{"formula": "TaSi2", "sg": "P6222, No. 180", "case": "gallium impurity atoms dissolved, rich limits set by the pure elements or spontaneous vacancies, ignoring other compounds", "xc": "PBEsol on r2SCAN geometries", "remark": "the same calculation in r2SCAN missed its lab check", "activation energy for Si-vacancy-mediated diffusion at equilibrium under Ta-rich conditions, referenced to the most stable site [eV]": 2.19, "equilibrium activation energy Q for diffusion via Si vacancies in the Si-rich limit, measured from its lowest-energy site [eV]": 3.06}
{"formula": "NiSi2", "sg": "Fm-3m", "case": "dissolved Sb, rich limits set by the pure elements or spontaneous vacancies, ignoring other compounds", "xc": "r2SCAN", "remark": "this method missed its lab check; this route is in doubt", "activation energy for Si-vacancy-mediated diffusion at equilibrium under Ni-rich conditions, referenced to the most stable site [eV]": 0.82, "equilibrium activation energy Q for diffusion via Si vacancies in the Si-rich limit, measured from its lowest-energy site [eV]": 0.98}
{"formula": "MoSi2", "sg": "I4/mmm, No. 139", "case": "antimony impurity atoms dissolved, rich limits set by the pure elements or spontaneous vacancies, ignoring other compounds", "xc": "RPBE on r2SCAN geometries", "remark": "the same calculation in r2SCAN missed its lab check; may not be converged with the cell's size; this route is in doubt", "activation energy for Si-vacancy-mediated diffusion at equilibrium under Mo-rich conditions, referenced to the most stable site [eV]": 1.46, "equilibrium activation energy Q for diffusion via Si vacancies in the Si-rich limit, measured from its lowest-energy site [eV]": 2.15}
{"formula": "NbSi2", "sg": "P6222, No. 180", "case": "platinum impurity atoms dissolved, rich limits set by the pure elements or spontaneous vacancies, ignoring other compounds", "xc": "r2SCAN", "remark": "this method missed its lab check", "activation energy for Si-vacancy-mediated diffusion at equilibrium under Nb-rich conditions, referenced to the most stable site [eV]": 2.19, "equilibrium activation energy Q for diffusion via Si vacancies in the Si-rich limit, measured from its lowest-energy site [eV]": 3.53}
{"formula": "RhSi", "sg": "Pnma, No. 62", "case": "lithium impurity atoms dissolved, rich limits set by the pure elements or spontaneous vacancies, ignoring other compounds", "xc": "r2SCAN", "remark": "this method missed its lab check", "activation energy for Si-vacancy-mediated diffusion at equilibrium under Rh-rich conditions, referenced to the most stable site [eV]": 1.92, "equilibrium activation energy Q for diffusion via Si vacancies in the Si-rich limit, measured from its lowest-energy site [eV]": 5.26}
{"formula": "WSi2", "sg": "I4/mmm, No. 139", "case": "gallium impurity atoms dissolved, rich limits set by the pure elements or spontaneous vacancies, ignoring other compounds", "xc": "r2SCAN", "remark": "this method missed its lab check; may not be converged with the cell's size; this route is in doubt", "activation energy for Si-vacancy-mediated diffusion at equilibrium under W-rich conditions, referenced to the most stable site [eV]": 2.44, "equilibrium activation energy Q for diffusion via Si vacancies in the Si-rich limit, measured from its lowest-energy site [eV]": 2.91}